First-principles data

crystal	space group	case	functional	remark	result
Si3N4	-	recoiling N atom, β-Si3N4 structure, off the threefold axes, bonded to 3 Si, 182-atom cell at 0 K, kicked about 3° off the line of one of its bonds, away from that neighbour, 54° from pointing at a bonded neighbour, 93° from the c axis, on a line that passes 0.2 Å from the N atom 4.2 Å ahead, one trajectory after a recoil of 20.6 eV	r²SCAN molecular dynamics	-	distance between the recoiling atom and its original site 2.72 fs into the recoil 0.45 Å; distance between the recoiling atom and its original site 3.44 fs into the recoil 0.56 Å; distance between the recoiling atom and its original site 5.79 fs into the recoil 0.89 Å; distance between the recoiling atom and its original site 8.5 fs into the recoil 1.22 Å; distance between the recoiling atom and its original site 11.61 fs into the recoil 1.54 Å; distance between the recoiling atom and its original site 17.96 fs into the recoil 2.09 Å
Al(111) (clean surface)	-	C atom (bonded to 2 C and O) of intact adsorbed acetylacetone (enol), adsorbed at an areal density of 0.91/nm²	r²SCAN on r²SCAN+rVV10 geometries	-	ground-state Bader charge of C 0.40 e; Bader charge of C with the core hole (hole charge included) -0.65 e; number of electrons gained by the adsorbate on core-hole formation from Bader analysis, which overestimates the charge transfer 0.59
intermediate in the aqueous oxidation of the Ga-P bond of GaCl2(H2O)-PH2 (a cluster model of GaP) by Br2	-	3 further explicit waters, etchant at 1 mol/L, multistep oxidation; at this point: with the bond whole and no new group other than water on the metal after the oxidant has split	B3LYP-D4/C-PCM	-	distance between the central Ga and the leaving P 2.659 Å
a-GaZnO (Ga:Zn = 1:5)	-	Ga atom (bonded to 4 O at 1.82 to 1.91 Å), quenched sample no. 2, free of defects	DFT-r2SCAN	such values missed their lab check; a learned potential made the glass	⁷¹Ga quadrupole coupling constant (C_Q) 13.8 MHz; quadrupolar asymmetry parameter ηQ 0.73
Si in place of Al at the 180° domain wall on (21-30) in wurtzite AlN	-	an IDB* with a kink every 2½ cells, whose step moves those kinks, charge +1, one defect per 123 Å² of wall	r²SCAN+rVV10	not checked against measurements; uncorrected for its images' field, which can attract the wall	energy barrier for the domain wall to step through the defect in the easier direction 1.705 eV; energy barrier for the DW to step through the point defect, hard direction of motion 1.706 eV; overall energy barrier for the domain wall to pass the defect, easier direction 1.706 eV; overall barrier to wall passage through the defect, higher-barrier direction 1.771 eV
Ni(Me-amd)2 adsorbed on Al/Ni-terminated NiAl(110) precovered with 21.9 Ni per nm²	-	1.64 nm² cell, Me-amd: N,N'-dimethylacetamidinate	rev-vdW-DF2	this method missed its lab check on clean surfaces; the surface itself rearranges; the program warned about an electronic state; it binds differently on the clean surface	change in adsorption energy relative to the clean surface (positive = weaker binding) -0.54 eV
non-crystalline InGaZnO₄	-	O atom (bonded to 2 In and 1 Zn; 3.99 Å from the defect) at an O vacancy (charge +2; the missing O was bonded to 3 In and 1 Zn; nearest metals In at 2.2 Å, In at 2.4 Å, Zn at 2.5 Å, In at 2.5 Å and Zn at 3.1 Å)	LAK on r²SCAN geometries	such values missed their lab check; a learned potential made the glass	¹⁷O quadrupole coupling C_Q (eQV_zz/h) 3.92 MHz
Al₂O₃(0001) (α phase, bare surface)	-	etch step CHF3(g) → CF2 (near the surface, with no covalent bond to it) + F (on 1 Al) + H (on 1 O) (CHF3 breaking its C-F bond), simulation cell with a 1.37 nm² cross-section parallel to the surface	HSE06-D3(BJ)//r²SCAN+rVV10	not checked against measurements	activation barrier relative to the adsorbed state 0.69 eV; ETS − E_separated reactants -0.05 eV; activation energy of the reverse reaction 0.08 eV
isomerization of the cyclic adsorbate cyclo[C(CHC)CHCHCHCH]* to ring-opened CHCHCHC(CH)CHC* on Ru(0001)	-	-	harmonic transition-state theory on RPBE//rev-vdW-DF2	-	log10 k_fwd (s⁻¹) at 200 °C 2.5; log10 k_fwd (s⁻¹) at 300 °C 4.3; log10 k_fwd (s⁻¹) at 400 °C 5.5; log10 kr (s⁻¹) for the reverse reaction at 300 °C 7.6
gaseous FeH(CO)2	-	name: dicarbonylhydridoiron	ωB97M-V//ωB97X-D3(BJ)	not checked against measurements; a ground state's spin is unsure	vertical ionization energy 7.89 eV
pristine Si(001)(2×1)	-	band of the rock of SiH3 bonded to Si (2 modes per cell) at the reacting site after the step Si2H6(g) → Si2H5* + H* (at neighbouring atoms of two dimers in one row (bare Si and bare Ge)), cell covering 2.4 square nanometres	DFT-PBEsol	not checked against measurements; the product may have lower forms	IR intensity per cell with the field normal to the surface 2.8 km/mol
2H-MoSe₂ (P63/mmc) substitutionally doped with niobium to 6.7×10²⁰ cm⁻³ (4.17% of the molybdenum sites)	-	ordered uncharged dopants in a bulk layered crystal, r2SCAN+rVV10-optimized lattice of the undoped material, spin-orbit effects ignored	r²SCAN on r²SCAN+rVV10 geometries	not checked against measurements	change in VBM energy due to doping, with the host atom cores as reference 0.065 eV; VBM spectral weight 97 %; Nb character of the VBM 3.1 %; CBM shift upon doping, with host-core alignment 0.034 eV; conduction-band-edge spectral weight after doping 98 %; Nb character at the bottom of the conduction band 0.5 %
glassy GeS₂	-	one H2 molecule, bottleneck geometry for a single cell: centre to nearest atom of the empty glass 2.71 Å, shortest guest–glass separation H···S 2.71 Å	transition-state theory on r²SCAN+rVV10	not checked against measurements; a learned potential made the glass; uncertain by an order of magnitude or more; a real film may be far more permeable	common logarithm of that cell's permeation coefficient in mol/(m s Pa) for a dilute gas at 25 °C -16.1; common logarithm of that cell's permeation coefficient in mol/(m s Pa) for a dilute gas at 200 °C -15.0; common logarithm of that cell's permeation coefficient in mol/(m s Pa) for a dilute gas at 400 °C -14.3
fragmentation of adsorbed CH₂NH into CH₂ and NH adspecies on Si-terminated CoSi₂(111)	-	-	rev-vdW-DF2	this method missed its lab check; the barrier may be too low, as DFT didn't follow the whole path	forward activation barrier from the adsorbed reactant 1.10 eV; ETS − E(gas-phase reactant) -0.52 eV
F-atom loss on electron ionization of gaseous ZrHF₂ (products: ZrHF⁺ + F + 2 e⁻)	-	-	CCSD(T)//ωB97X-D3(BJ)	not checked against measurements	thermochemical reaction threshold ΔE(0 K) 14.06 eV
gaseous SiH(SH)⁻	-	doublet, anion of: hydrido(sulfanyl)silicon	ωB97X-D3(BJ)	-	harmonic frequency ω_1 (of 6 modes, lowest first) 308 cm^-1; harmonic frequency ω_2 (of 6 modes, lowest first) 403 cm^-1; harmonic frequency ω_3 (of 6 modes, lowest first) 585 cm^-1; harmonic frequency ω_4 (of 6 modes, lowest first) 855 cm^-1; harmonic frequency ω_5 (of 6 modes, lowest first) 1944 cm^-1; harmonic frequency ω_6 (of 6 modes, lowest first) 2740 cm^-1
Ni(C₂H₅)Cl* + H* → NiCl* + C₂H₆* step on the (111) surface of Ni	-	-	r²SCAN+rVV10//rev-vdW-DF2	this method puts whole depositions too far uphill	energy of reaction with all species adsorbed separately 0.32 eV
slab model of the monoclinic HfO₂ (100) surface (P21/c, free-standing, 6 cation layers)	-	NH₃ coverage of 2 per 27 Å² on each side	r²SCAN on r²SCAN+rVV10 geometries	not checked against measurements; sensitive to the arrangement of H	vacuum-level difference ΔE_vac between the two sides (absolute value) 0.02 eV
polar orthorhombic (Pca21) HfO₂ with Mg on 3.12% of the cation sites and compensating vacancies on 1.56% of the O sites	-	ε = -2% (biaxial), (001) film, Hf₃₁MgO₆₃ SQS supercell, uniform P reversal along the tetragonal-mediated path	r²SCAN+rVV10	-	mean anion–cation relative displacement 0.567 Å; average dynamical charge per anion along the switching path -2.01 e
isolated neutral Cl–Fe atom pair	-	lowest state identified, atoms colliding head-on, vs. initial relative kinetic energy	scalar-relativistic Hartree-Fock	not checked against measurements	classical turning point at 1000 eV 0.4759 Å; classical turning point at 3000 eV 0.3186 Å
zincblende Si₀.₅Ge₀.₅	-	Si vacancy complexed with H in an interstitial position, an ordered alloy, charge -3, atom: Si with 4 Ge at 2.40 to 2.42 Å, 3.8 Å from the defect	PBEsol ΔSCF on r²SCAN geometries	such values missed their lab check; one k-point can split like atoms by about 0.3 eV; the frozen core may make Si's shifts 10 to 20% too large	ΔEB(Si 2p) relative to the perfect crystal -0.86 eV
bare Ir(111)	-	C atom (bonded to 3 H and Si; one of 3 alike) of intact adsorbed SiMe3Cl, coverage 0.98 per nm²	r²SCAN+rVV10	at best metastable, as a reacted form is lower	shortest C–H bond length 1.09 Å; C-H bond length (max) 1.10 Å; C-Si bond distance 1.85 Å; height h above the top non-H atom of the adsorbate-free slab 3.6 Å
reaction P2* → 2 P* on Al-terminated θ-CuAl2(001)	-	-	r²SCAN+rVV10//rev-vdW-DF2	the same calculation in rev-vdW-DF2 missed its lab check; the surface itself rearranges	forward activation barrier from the adsorbed reactant 0.07 eV
slab model of the monoclinic Hf₀.₅Zr₀.₅O₂ (011) surface (P21/c, free-standing, 8 cation layers)	-	Hf/Zr/Hf/Zr plane sequence, 3 substitutional NH on O sites per side per 38 Å² cell	PBEsol on r²SCAN+rVV10 geometries	not checked against measurements; sensitive to the arrangement of H	vacuum-level difference ΔE_vac between the two sides (absolute value) 0.02 eV
perovskite-structured SrSnO₃	-	epitaxial (001) film, in-plane biaxial strain of +2%, orthorhombic Pnma, pseudocubic cell with a ≤ b	DFT (LDA)	the same calculation in r2SCAN+rVV10 missed its lab check; r2SCAN+rVV10 missed a lab check of how strain shifts anatase's soft mode	frequency of the a-polarised soft phonon 150 cm^-1; ω_soft (E ∥ b) 150 cm^-1; soft-mode frequency along the c axis 138 cm^-1; Δε_soft/ε_ion along a 0.14; relative contribution of the soft mode to the lattice dielectric constant along b 0.14; soft-mode share of the c-axis lattice permittivity 0.39
isolated neutral F–Tl atom pair	-	lowest-lying state found, measured from the free-atom dissociation limit	scalar-relativistic CCSD(T)	not checked against measurements	pair interaction energy at an interatomic distance of 0.25 Å 7063.5 eV; pair interaction energy at an interatomic distance of 0.3 Å 4545.5 eV; pair interaction energy at an interatomic distance of 0.35 Å 3063.3 eV; pair interaction energy at an interatomic distance of 0.4 Å 2148.3 eV; pair interaction energy at an interatomic distance of 0.45 Å 1547.8 eV; pair interaction energy at an interatomic distance of 0.5 Å 1133.4 eV
fragmentation of adsorbed CH₃C(CH₂)(CH₃)N into CH₃C(CH₃)N and CH₂ adspecies on Al-terminated Al₃Ta(110)	-	-	r²SCAN+rVV10//rev-vdW-DF2	not checked against measurements	energy of reaction with all species adsorbed separately 0.09 eV
Al₃Ni₂	P3̄m1, #164	Ni-rich by 0.2 at.%	RPBE + dilute-defect thermodynamics	the same calculation in r2SCAN missed its lab check on diffusion in compounds; a lower path may exist	effective activation energy for diffusion along c via the Al antisite-vacancy pair at 300 °C (formation + migration) 4.82 eV; effective activation energy for diffusion along c via the Ni antisite-vacancy pair at 300 °C (formation + migration) 4.72 eV; total effective activation energy along c for diffusion by vacancy pairs (divacancies) at 300 °C, formation plus migration 4.29 eV; effective diffusion activation energy, interstitial Ni, c direction, 300 °C, including formation and migration contributions 4.59 eV
GaN:Lu (16.7 cat%), layered hexagonal structure with the layers fixed flat	-	unstressed, disorder represented by a single Ga₄₀Lu₈N₄₈ quasirandom cell	DFT-PBEsol	not checked against measurements	energy difference from the wurtzite phase, E − E_wurtzite 329.8 meV per formula unit
reaction 2 Ir(EtCp)(cod)(g) + 9 Al(N(CH3)2)3(g) → Ir2Al9(s) + 27 CH3NCH2(g) + 15 C2H4(g) + 9/2 H2(g)	-	cod: 1,5-cyclooctadiene	ωB97M-V with measured sublimation enthalpies and rev-vdW-DF2's formation energy of the solid	this method missed its lab check	ΔH_rxn(298 K) 37.53 eV
aqueous deprotonation C₁₀H₁₅N₂O₈⁻ → C₁₀H₁₄N₂O₈²⁻ + H⁺	-	ligand, in any protonation state: ethylenediaminetetraacetate	ωB97M-V/SMD//B3LYP-D4 with no outer waters and a literature proton hydration energy	this method missed its lab check; the method's mean absolute error on like measurements is 3.0 log units	acidity constant pK_a at 25 °C 2.8; ΔrG⦵(25 °C) 15.8 kJ mol⁻¹
polar orthorhombic (Pca21) ZrO₂ with Ti on 12.5% of the cation sites	-	one Zr₂₈Ti₄O₆₄ quasi-random supercell as a single-domain (111) film, equibiaxial strain of -2%, Voigt axes set with 1 on the long axis and 3 on the polarization vector counted from the fluorite structure	DFT (LDA)	not checked against measurements	e33 piezoelectric coefficient -2.47 C m⁻²; e31 piezoelectric coefficient -1.30 C m⁻²; e32 piezoelectric coefficient -2.15 C m⁻²; e15 piezoelectric coefficient -0.22 C m⁻²; e24 piezoelectric coefficient 0.92 C m⁻²